Computed values

According to PBEsol+D3(BJ), BeCd2S2Se in I4mm (remark: doubtful: it includes the strain energy of another functional's geometry) has an E_f of -0.43 eV atom⁻¹.
At the PBEsol level, AlAuNb2 in I4/mmm, no. 139 shows an E_f of -0.35 eV atom⁻¹.
At the HSE06 level, zinc telluride in P6422, no. 181 shows an E_f of -0.45 eV atom⁻¹. As measured, ZnTe (F-43m) has a formation enthalpy of -117.6 kJ/mol.
At the HSE06 level, Mg2TaSe3 in P-3m1 (remark: doubtful: it includes the strain energy of another functional's geometry) shows an E_f of -0.83 eV atom⁻¹.
At the HSE06 level, HfY5N6 in C2/m, no. 12 shows an E_f of -1.86 eV atom⁻¹.
At the BEEF-vdW level, Ga6NP4As in P3m1 shows an E_f of -0.28 eV atom⁻¹.
According to HSE06, BaSrCa4P2Bi2 in I4mm, no. 107 has an E_f of -1.09 eV atom⁻¹.
According to HSE06, PtZr3Hf3Sb2 in P-62m, no. 189 (remark: doubtful: it includes the strain energy of another functional's geometry) has an E_f of -0.85 eV atom⁻¹.
According to LDA, Sn2Cu4Te5S in Cm, no. 8 (remark: doubtful: it includes the strain energy of another functional's geometry) has an E_f of 0.03 eV atom⁻¹.
At the OFR2 level, PtRhScLi in F-43m, no. 216 shows an E_f of -0.78 eV atom⁻¹.
At the r2SCAN level, B7NP6 in I-4m2, no. 119 shows an E_f of -0.40 eV atom⁻¹.
At the PET-OMat-S (machine-learned potential) level, AgMn3Ti8 in P4/mmm, no. 123 shows an E_f of -0.16 eV atom⁻¹.
According to r2SCAN, Ru2LaLiO6 in P4/mmm, no. 123 has an E_f of -1.85 eV atom⁻¹.
According to PBEsol, Ba2CaMgCd2Sb2As2 in Cm has an E_f of -0.80 eV atom⁻¹.
According to RPA@r2SCAN, GaMg2N in R-3m, no. 166 has an E_f of -0.49 eV atom⁻¹.
According to PET-OMAD-S (machine-learned potential), Ge3Sn2S3Te2 in Cm, no. 8 has an E_f of -0.25 eV atom⁻¹.